Ziman's formula (on r2SCAN's electron-phonon coupling, with PBEsol's spin-orbit correction) gives the palladium lead antimonide Pd3Pb2Sb (Cmc21, orthorhombic) a temperature coefficient of the phonon-limited resistivity at 300 K of 0.339 % per K.

Ziman's formula (on r2SCAN's electron-phonon coupling, with PBEsol's spin-orbit correction) gives Zr2PbC (P63/mmc) (spin-orbit: if heavy) a temperature coefficient of the phonon-limited resistivity at 300 K of 0.380 % per K.